Simulation summary

Formula	Symmetry	Case	Method	on-site magnetic moment of the solute [μ_B]	Difference in total spin moment between the defective and perfect supercells, M(defect) − M(perfect) [μ_B]
fcc Co	-	Cd<sub>Co</sub>	RPBE	-0.1	-2.7
Ni	-	He<sub>i</sub>, in the lowest-energy configuration along its migration path	GGA-PBEsol	0.0	-0.8
Nb	-	Fe<sub>Nb</sub>	r²SCAN	2.1	0.2
bcc Fe	Im-3m	W on Fe's site	RPBE	-0.6	-2.7